{"formula": "uncoated rutile-phase GeO2(110)", "case": "ordered monolayer of the carboxylic acid C7H6O2 (R-COOH → RCOO* + H*, R = phenyl, H* on a surface anion), 3.74 molecules per nm², 2 per cell", "xc": "rev-vdW-DF2", "remark": "this kind of calculation missed its lab check; sensitive to the slab's thickness", "ML thickness (top atom of uncoated substrate to top atom of film, leaving out H) [Å]": 5.4}
{"formula": "bare Pt(111) substrate", "case": "ordered monolayer of the amine C4H11N (R-NH2 → RNH2*, R = butyl), 5 molecules per nm², 1 per cell", "xc": "rev-vdW-DF2", "remark": "this kind of calculation missed its lab check", "ML thickness (top atom of uncoated substrate to top atom of film, leaving out H) [Å]": 6.5}